Computed values

According to PBEsol, AuAl in P4/nmm has a volume of 16 Å3/atom.
According to MACE-MPA-0 (machine-learned potential), ZnTa2O6 in P42/mnm (-1.5% uniaxial strain along [001]) has a strain-induced change in total energy of 2.414 meV per atom and a uniaxial stress (+ tensile, − compressive) of -4.358 GPa.